heavily Be-doped InAlP2 (P-4m2) with 6.25% substitution on the Al sublattice (6.8×10²⁰ cm⁻³), periodically doped ordered alloy, neutral dopants in the -42m-symmetric configuration, cell held at the pristine r2SCAN size and shape; DFT (r2SCAN) (remark: not checked against measurements); average bond length around Be 2.252 Å; displacement of the Be atom from its ideal lattice site 0.00 Å; average nearest-neighbor distance of the replaced atom in the undoped crystal 2.389 Å